When an O atom (bonded to 1 In and 2 Ga; 3.83 Å from the defect) at interstitial H (charge -1; as a hydroxyl; nearest metals Zn at 2.4 Å, In at 2.6 Å, In at 2.6 Å, Zn at 2.8 Å and In at 3.2 Å) in amorphous InGaZnO4 is calculated with r²SCAN (remark: such values missed their lab check; a learned potential made the glass; it may ionize in a larger cell; metals trap two of the electrons, and in HSE06 such forms are almost never as stable as charge +1; includes a lasting rearrangement of the glass), the quadrupole coupling C_Q of ¹⁷O is 5.12 MHz and the field-gradient asymmetry η is 0.11.